First-principles data

Q: What does DFT-r2SCAN give for the nitrogen-nitrogen pair (N_O–N_O) in rhombohedral perovskite LAO (charge +4, C1 symmetry, atom: one of the defect's two N, with 1 N, 1 Al and 2 La as neighbours) (remark: the structure may be metastable in r2SCAN)?
A: The single-atom (Einstein) wavenumber (stiffest axis, with all other atoms held) is 1614 cm-1, the single-atom (Einstein) wavenumber (middle axis, with all other atoms held) is 367 cm-1 and the single-atom (Einstein) wavenumber (softest axis, with all other atoms held) is 293 cm-1.

Task: estimate the DFT-HSE06 result for yttrium on the lanthanum site (Y_La) in A-type lanthana (charge +1, spin 1/2, about C1 symmetry).
Answer: net spin on all the La atoms -0.01 electrons, net spin on all the O atoms 1.02 electrons and net spin on all the Y atoms 0.00 electrons

Q: What does DD-r2SCAN give for S on O's site in HfZrO4 in Pc (on the O site with 2 Hf + 1 Zr neighbours at a mean 2.11 Å, net spin 1 μB at charge +3 and 0 μB at charge +2, in a metastable form at charge +3) (remark: one charge is never the lowest (negative U); the host also self-traps holes; such values missed their lab check)?
A: The vertical photoionization energy (hole release from charge +3) is 2.18 eV.

Q: What does DFT-PBEsol give for o-ZrO2 (Pca2_1) anion-doped with S on 1.56% of the anion sublattice (stress-free, Zr32O63S cell, uniform polarization reversal through the tetragonal structure) (remark: not checked against measurements; probably an upper bound)?
A: The switching barrier is 49.3 meV per formula unit.

Task: estimate the HSE06 on r2SCAN+rVV10 geometries result for a rutile-type TiO2–GeO2 superlattice with (101) interfaces (2 and 2 cation planes in turn, stress-free, space group P21/c) (remark: not checked against measurements).
Answer: computed band gap 3.79 eV

Task: estimate the LAK on r2SCAN geometries result for a Zn atom (bonded to 4 O; 2.70 Å from the defect) at interstitial H (charge -1; as a hydroxyl; nearest metals Zn at 2.6 Å, Zn at 2.7 Å, Zn at 2.9 Å, Ga at 3.0 Å and In at 3.2 Å) in amorphous indium gallium zinc oxide with an atomic ratio of In:Ga:Zn = 1:3:6 (remark: such values missed their lab check; a learned potential made the glass; it may ionize in a larger cell; metals trap two of the electrons, and in HSE06 such forms are almost never as stable as charge +1).
Answer: quadrupole coupling C_Q of ⁶⁷Zn -11.1 MHz

Q: What does DD-r2SCAN give for interstitial carbon (C_i) in baddeleyite (zirconium dioxide) (net spin 1 μB at charge -3 and 0 μB at charge -4, in a metastable form at charge -3) (remark: one charge is never the lowest (negative U); the same atoms are lower as another defect; the host also self-traps holes; such values missed their lab check)?
A: The emission width at 0 K (hole capture at charge -4) is 0.44 eV.

Task: estimate the r2SCAN+rVV10 result for F-covered Ag(100) at a coverage of 3.0 F atoms/nm², starting from the clean surface (1.33 nm² cell).
Answer: number of broken back bonds in the cell 0

Q: What does rev-vdW-DF2 give for the elementary step Ru(CO)5* ⟶ Ru(CO)4* + CO* on RuAl(100) (Al termination) precovered with 6.2 CH3/nm² (1.61 nm² cell)?
A: The Ru-C distance in the transition state (breaking bond) is 2.96 Å, the magnitude of the transition state's imaginary frequency (rigid slab) is 95 cm-1, the net Bader charge on the adsorbate in the transition state is -2.51 e and the zero-point correction to the forward barrier is -0.01 eV.

Task: estimate the rev-vdW-DF2 result for the band of the symmetric S-O stretch of O bonded to Hf and S (mixed with the skeletal bend at S bonded to C and three O; one mode per cell) at the reacting site after the step OH* + MeSO3H → O3SMe* + H2O on hydroxylated monoclinic HfO2(-111), with 2.3 terminal OH and 2.3 bridging OH per nm² (1.3 nm² cell) (remark: such values missed their lab check in r2SCAN+rVV10; the product may have lower forms).
Answer: harmonic wavenumber 987 cm-1

Task: estimate the r2SCAN-D4//ωB97X-D3(BJ) result for the gas-phase ion-pair formation e⁻ + LaCl2(NEt2) → LaCl2⁻ + NEt2⁺ (rearranged) + e⁻ (remark: not checked against measurements).
Answer: thermochemical threshold energy at 0 K 7.55 eV

Task: estimate the DFT-r2SCAN result for an O atom (bonded to 4 In; to 3 In without the defect; 2.41 Å from the defect) at an O vacancy holding one H (charge -1; as H on metal; the missing O was bonded to 2 In and 1 Ga; nearest metals In at 1.6 Å, Ga at 1.8 Å, In at 2.2 Å, In at 3.5 Å and In at 3.5 Å) in amorphous In-Ga oxide (In:Ga = 2:1) (remark: not checked against measurements; a learned potential made the glass; it may ionize in a larger cell; metals trap two of the electrons, and in HSE06 such forms are almost never as stable as charge +1; without the cell's charged background, about 0.2 eV higher per unit of positive charge; with the core hole its sign may differ).
Answer: initial-state O 1s binding-energy shift (relative to its element's mean in the defect-free film) -0.28 eV and initial-state O 1s binding-energy shift (relative to the same atom without the defect) -0.05 eV

Q: What does r2SCAN with HSE06 band edges give for arsenic on the oxygen site (As_O) in cubic dysprosia (in the growth that favours it most, with chemical potentials relative to the elements of 0 eV for As and -3.94 eV for O) (remark: the guest's 4f shell is frozen; not checked against measurements)?
A: The formation energy with Fermi level at valence band top (charge +2) is -1.52 eV and the formation energy with Fermi level at valence band top (charge +1) is 0.33 eV.

Q: What does PBEsol ΔSCF on HSE06 geometries give for a Si atom (bonded to 3 O at 1.65 to 1.69 Å and 1 Si at 2.56 Å; 1.4 Å from the defect's centre; 5.6 Å into the amorphous SiO2 from the interface at the Si face (0001) of 4H-SiC) at an O vacancy (charge 0; 5.4 Å into the amorphous SiO2 from the interface at the C face (000-1) of 4H-SiC) in a stack of SiO2/4H-SiC structure (polar faces) after nitridation (remark: atoms' shifts narrowly missed their lab check; one small model of the interface; the frozen core made Si's shifts 12% too large in test molecules)?
A: The core-level Si 2p binding-energy shift (relative to the same atom without the defect) is -0.47 eV, the initial-state part of the Si 2p shift (relative to the same atom without the defect) is 0.08 eV and the final-state (screening) part of the Si 2p shift (relative to the same atom without the defect) is -0.55 eV.

Q: What does optB88-vdW//rev-vdW-DF2 give for the reaction Ni(Me-amd)2* → Ni(CH3NC(CH3)NCH2)(Me-amd)* + H* on Ni/Si-terminated NiSi(010) (axes b < a < c) (Me-amd: N,N'-dimethylacetamidinate) (remark: the same calculation in rev-vdW-DF2 missed its lab check; the surface itself rearranges; the barrier may be too low, as DFT didn't follow the whole path)?
A: The activation barrier from the adsorbed reactant is 0.99 eV and the energy of the transition state relative to the gas-phase reactant is -3.87 eV.

Task: estimate the DFT-r2SCAN result for an O atom (bonded to 2 In, 1 Ga and 1 Zn at 1.85 to 2.39 Å) in amorphous indium gallium zinc oxide with an atomic ratio of In:Ga:Zn = 4:1:1 (defect-free, quenched sample 5) (remark: such values missed their lab check; a learned potential made the glass).
Answer: quadrupole coupling C_Q of ¹⁷O 3.95 MHz and field-gradient asymmetry η 0.51